formula, space group, case, theory, remark, result
gaseous Ge(NHMe)(NEtMe), -, name: (ethylmethylamido)(methylamido)germanium, PBE0-D3(BJ)//ωB97X-D3(BJ), not checked against measurements; the ion is at best metastable, adiabatic electron affinity -0.11 eV; anion vertical detachment energy 0.41 eV
"Mo (110), bare", -, "reaction HfCpCl3 → C5H4Cl3Hf* + H* (by C-H scission; HfCpCl3 = trichloro(cyclopentadienyl)hafnium), lateral cell area: 1.12 nm²", r2SCAN+rVV10, not checked against measurements; other bonds change too, "reaction energy (from the separated reactants to the adsorbed products, with the surface annealed) -3.59 eV"
Cl⁻ production by DEA to gas-phase GeCl₂(OH) with GeCl(OH) as the neutral fragment, -, -, PBE0-D3(BJ)//ωB97X-D3(BJ), not checked against measurements, thermochemical threshold energy at 0 K -1.59 eV
amorphous In-Ga-Zn oxide (In:Ga:Zn = 3:1:1), -, "O atom (bonded to 3 In and 1 Ga; 2.66 Å from the defect) at an O vacancy (charge 0; the missing O was bonded to 3 In; nearest metals In at 1.7 Å, In at 1.8 Å, In at 2.2 Å, In at 3.2 Å and Ga at 3.6 Å)", LAK on r2SCAN geometries, such values missed their lab check; a learned potential made the glass, quadrupole coupling C_Q of ¹⁷O 2.39 MHz
amorphous-phase InGaZnO₄, -, "O atom (bonded to 1 In, 1 Ga and 2 Zn; to 1 Ga and 2 Zn without the defect; 3.64 Å from the defect) at an O vacancy holding one H (charge -1; as H on metal; the missing O was bonded to 3 In and 1 Zn; nearest metals Zn at 1.7 Å, In at 2.0 Å, In at 2.3 Å, In at 2.3 Å and Zn at 3.0 Å)", DFT-r2SCAN, "such values missed their lab check; a learned potential made the glass; it may ionize in a larger cell; metals trap two of the electrons, and in HSE06 such forms are almost never as stable as charge +1; the sign means little, as η is near 1", quadrupole coupling C_Q of ¹⁷O 1.41 MHz; field-gradient asymmetry η 0.91
a-SiO₂ slab with 4.1 surface OH per nm², -, "reaction [C2H3O2]* + Mo(cht)(CO)3 → [C2H3O2]Mo(cht)(CO)2* + CO (Mo(cht)(CO)3 = tricarbonyl(cycloheptatriene)molybdenum) at a full inhibitor layer of acetic acid (bound by AcOH + OH* → C2H3O2* + H2O; 3.4 per nm²), less one molecule per cell,, 1.45 nm² surface unit cell, gas-phase pressure of 10 Pa", transition-state theory on optB88-vdW//r2SCAN+rVV10, not checked against measurements; an unconfirmed saddle; one patch of a glass that a learned potential made; the slab has a lower form; with estimated vibrations, Arrhenius activation energy of the reaction from the adsorbed state (250 °C) 1.65 eV; log10 of the rate constant of the reaction from the adsorbed state in s⁻¹ (250 °C) -2.8; log10 of the reverse rate constant in s⁻¹ (250 °C) 9.3; log10 of the reaction probability per collision (250 °C) -12.2
H-passivated InP(001) with a 2×2 reconstruction, -, "neutral C atom on P's site, one H per dimer, 1.39 nm² cell", r2SCAN+rVV10, this method missed its lab check; a carrier lies partly on the slab's underside, segregation energy from the ninth atomic layer to the top atomic layer (a covered site) (negative if favourable) -0.91 eV; segregation energy from the ninth atomic layer to the top atomic layer (a threefold site next to one anion) (negative if favourable) -0.32 eV; segregation energy from the ninth atomic layer to the third atomic layer (negative if favourable) -0.35 eV; segregation energy from the ninth atomic layer to the fifth atomic layer (negative if favourable) -0.09 eV; segregation energy from the ninth atomic layer to the seventh atomic layer (negative if favourable) -0.10 eV
gaseous CF3C(O)CCOH, -, "10 Pa partial pressure, N₂ buffer gas at 100 Pa", unimolecular rate theory on PBE0-D3(BJ), the same calculation in ωB97M-V missed its lab check on main-group rates; faster routes may be missing, log10 of an upper bound on the total one-step unimolecular decomposition rate in s⁻¹ (100 °C) -19.1; log10 of an upper bound on the total one-step unimolecular decomposition rate in s⁻¹ (200 °C) -11.0; log10 of an upper bound on the total one-step unimolecular decomposition rate in s⁻¹ (300 °C) -5.7; log10 of an upper bound on the total one-step unimolecular decomposition rate in s⁻¹ (400 °C) -2.1; temperature at which an upper bound on the total one-step unimolecular decomposition rate reaches 0.01 s⁻¹ 405 °C
"Mn adatom on a free-standing graphene sheet with a C monovacancy edged by 3 N dopants, one on each rim site", -, at the saddle point for penetration through the sheet, r2SCAN+rVV10, -, distance from the sheet's mid-plane 0.00 Å; Bader charge of Mn 1.34 e; shortest Mn-N distance 1.75 Å; shortest Mn-C distance 2.31 Å; deformation energy of the sheet 1.94 eV
clean (001) face of TiSi₂ in the C54 structure, -, "surface Ti atom (bonded to 2 H and 8 Si; level with the adsorbate-free surface's top heavy atom) beside intact adsorbed H2, 0.64 nm⁻² coverage", r2SCAN ΔSCF on r2SCAN+rVV10 geometries, "its lab check passed, but had no case like this; the thin slab distorts; the surface is metastable, as it has a lower form; its calibration, in a metal, may not carry over", "core-level Ti 2p3/2 binding energy (from the Fermi level, calibrated to one measured line) 453.72 eV"
La4As3, I-43d, r2SCAN structure, HSE06 + Boltzmann transport with a constant mean free path, "not checked against measurements; without dispersion, so weakly bound layers or chains may lie too far apart", "transverse orbital magnetoresistance Δρ/ρ (averaged over three axes, with field times mean free path at 100 T nm) 2.5 %; transverse orbital magnetoresistance Δρ/ρ (averaged over three axes, with field times mean free path at 1000 T nm) 65 %; longitudinal orbital magnetoresistance Δρ/ρ (averaged over three axes, with field times mean free path at 100 T nm) 1.5 %; longitudinal orbital magnetoresistance Δρ/ρ (averaged over three axes, with field times mean free path at 1000 T nm) 14 %"
vacuum-separated ZrO₂ (112) slab containing 4 cation planes and constructed from the tetragonal structure (space group P42/nmc), -, "indices in the a, b, c = 3.6, 3.6, 5.2 Å setting, adsorbate-free", HSE06 on r2SCAN+rVV10 geometries, "not checked against measurements; the film left that phase as it relaxed, and what it became depends on the search", "excess energy per surface area (mean of both faces, relative to the crystal) 1.294 J/m²; energy relative to the bulk monoclinic (P21/c) phase 842.0 meV per cation; magnitude of the difference between its faces' vacuum levels 0.00 eV"
gas-phase dissociation IrMeF2⁺ → IrMeF + F⁺, -, -, ωB97M-V//ωB97X-D3(BJ), not checked against measurements; a ground state's spin is unsure, dissociation energy at 0 K 12.10 eV
interstitial hydrogen in amorphous indium gallium zinc oxide (In:Ga:Zn = 2:3:1), -, "simulation cell of 174 atoms, sample ID 7", HSE06 (relaxed in HSE06) + transition-state theory with r2SCAN prefactors, "a learned potential made the glass; the activation energy is too high, to judge by measurements", "activation energy of the defect's diffusivity (charge +1, 100 to 400 °C) 1.35 eV; log10 of the diffusivity's Arrhenius prefactor in cm²/s (charge +1, 100 to 400 °C) -1.7"
C substituting for O in a TiN(001)/monoclinic ZrO₂(010)/TiN(001) stack, -, "3.1 Å from the electrode's outer plane at interface 1, in the monoclinic ZrO2, at a site bonded to 1 Ti + 2 Zr, 9.2×10¹³ per cm²", DFT-PBEsol, one site in one model; the defect moves or rebonds away from this site; includes a wider rearrangement of the stack; not checked against measurements, formation energy at the electrode's Fermi level (against graphite and O2 molecules) 6.01 eV
elementary step AlF₃* + * → AlF₂* + F* on Rh(211), -, -, rev-vdW-DF2, this method puts whole depositions too far uphill, reaction energy (each species adsorbed separately) 0.52 eV
purple plague (AuAl2), Fm-3m, -, DFT-r2SCAN, not checked against measurements, product ρλ of resistivity and mean free path (constant mean free path) 10.2 ×10⁻¹⁶ Ω m²
a Ga dangling bond (backed by two As and one O) near the interface of Al2O3 on cation-terminated In0.5Ga0.5As(001), -, "0.5 Å into the In0.5Ga0.5As from interface 2, the lower cation-terminated (001) face of In0.5Ga0.5As against Al2O3, total charge +1, reaction: Ga-H + H in a bond of the channel → bare Ga + H2", DFT-r2SCAN, one path at one site in one model; the bonds that change differ from those named; not checked against measurements, "energy of the initial state relative to the neutral dangling bond alone, H2 in the gas and a hole at the valence edge of In0.5Ga0.5As -0.67 eV; energy of the transition state relative to the neutral dangling bond alone, H2 in the gas and a hole at the valence edge of In0.5Ga0.5As 0.18 eV; energy of the final state relative to the neutral dangling bond alone, H2 in the gas and a hole at the valence edge of In0.5Ga0.5As -0.85 eV"
a free-standing (001) film of 6 cation layers cut from monoclinic (P21/c) Hf0.5Zr0.5O2, -, "Hf and Zr in alternate planes, with 1 × (O replaced by 2 F) on each face per 27 Å² cell", r2SCAN+rVV10, not checked against measurements, change from the bulk in the spacing between cation layers 1 and 2 (counted from the face with the higher vacuum level) -0.4 %; change from the bulk in the spacing between cation layers 2 and 3 (counted from the face with the higher vacuum level) 0.3 %; change from the bulk in the spacing between cation layers 3 and 4 (counted from the face with the higher vacuum level) 0.1 %; change from the bulk in the spacing between cation layers 4 and 5 (counted from the face with the higher vacuum level) 0.3 %; change from the bulk in the spacing between cation layers 5 and 6 (counted from the face with the higher vacuum level) -0.4 %
LaAlO₃ crystallized in a perovskite lattice, -, "(001) epitaxial film at a biaxial misfit strain of -2%, I4/mcm phase, pseudocubic axes chosen so that a ≤ b", PBEsol on r2SCAN+rVV10 geometries, not checked against measurements, mean Born effective charge of O along a -2.42 e; mean Born effective charge of O along b -2.42 e; mean Born effective charge of O along c -2.51 e
baddeleyite-type hafnium oxide, -, "Li_Hf, total magnetization (μB): 3 for q = +2, 2 for q = +1", DFT-r2SCAN, the same atoms are lower as another defect; the spin is unsure; one charge would lose its carrier to a band; depends on the cell's size, mass-weighted displacement ΔQ between the charge states (+2/+1) 0.87 amu^½ Å; largest displacement of an atom between the charge states (+2/+1) 0.03 Å
a-In-Ga-O (cation ratio In:Ga = 3:1), -, "O atom (bonded to 2 In and 1 Ga; 3.47 Å from the defect) at an O vacancy (charge +2; the missing O was bonded to 2 In and 1 Ga; nearest metals In at 2.5 Å, In at 2.6 Å, Ga at 2.9 Å, Ga at 3.1 Å and In at 3.5 Å)", DFT-r2SCAN, "not checked against measurements; a learned potential made the glass; without the cell's charged background, about 0.2 eV higher per unit of positive charge; with the core hole its sign may differ", initial-state O 1s binding-energy shift (relative to its element's mean in the defect-free film) 0.24 eV; initial-state O 1s binding-energy shift (relative to the same atom without the defect) 0.04 eV
reaction Ru(C6H6)(chd)* + O* → Ru(cyclo[CCHCHCHCHCH])(chd)* + OH* on Ru(0001) precovered with 5.0 O per nm², -, "1.59 nm² cell, chd: 1,3-cyclohexadiene", harmonic transition-state theory on optB88-vdW//rev-vdW-DF2, "the same calculation in rev-vdW-DF2 missed its lab check on clean surfaces' barriers; the barrier may be too high, as the path starts above the reactants' lowest state; a lower path, on which other bonds change too, may exist; may be too fast, as any rise to the separated fragments isn't counted", "log10 of the forward rate constant in s⁻¹ (200 °C, per site at unit coverages) -3.7; log10 of the forward rate constant in s⁻¹ (300 °C, per site at unit coverages) -0.7; log10 of the forward rate constant in s⁻¹ (400 °C, per site at unit coverages) 1.3"
amorphous 5:1:6 indium-gallium-zinc oxide, -, "Zn atom (bonded to 4 O at 1.90 to 2.01 Å) (the lower in coupling of 2 such), melt-quench model no. 4, without defects", DFT-r2SCAN, "such values missed their lab check; a learned potential made the glass; the sign means little, as η is near 1", quadrupole coupling C_Q of ⁶⁷Zn -21.0 MHz; field-gradient asymmetry η 1